Calculated properties

With r²SCAN, we obtain for HfZrSe₄ [Pc] a volume of 23.1 Å³ per atom.

Calculations on Ca₄Ag₄BiSb₃ [Pm] with PBEsol0 yield a volume of 24.5 Å³ per atom.

With r²SCAN, we obtain for Be2Sn2P2BiSb [P1] a volume of 24.2 Å³ per atom.

With r²SCAN, we obtain for MgZnTe₂ [Pna2₁] a volume of 31.2 Å³ per atom.